rev-vdW-DF2 predicts that an ordered monolayer of the phosphonic acid C18H39O3P (R-PO(OH)2 → RPO3* + H2, R = octadecyl) on pristine Au(111) (remark: this kind of calculation missed its lab check; without the herringbone reconstruction) has a molecular areal density of lowest energy per molecule (candidates 3.43, 3.92 and 4.58) of 3.92 molecules/nm².
rev-vdW-DF2 predicts that an ordered monolayer of the phosphonic acid C4H11O3P (R-PO(OH)2 → RPO3* + H2, R = butyl) on pristine Rh(111) (remark: this kind of calculation missed its lab check) has a molecular areal density of lowest energy per molecule (candidates 3.22, 4.02 and 4.6) of 3.22 molecules/nm².
BEEF-vdW on rev-vdW-DF2 geometries predicts that an ordered monolayer of the thiol C11H24OS (R-SH → RS* + ½ H2, R = 11-hydroxyundecyl) on pristine Ni(111) (remark: this kind of calculation missed its lab check) has a molecular areal density of lowest energy per molecule (candidates 3.85, 4.81 and 5.5) of 5.50 molecules/nm².
rev-vdW-DF2 predicts that an ordered monolayer of the amine C18H39N (R-NH2 → RNH2*, R = octadecyl) on ZrO2(001) (monoclinic, clean surface) (remark: this kind of calculation missed its lab check; at one density or more, includes a rearrangement of the surface) has a packing density with the lower energy per molecule (2.48 vs. 3.73) of 3.73 molecules/nm².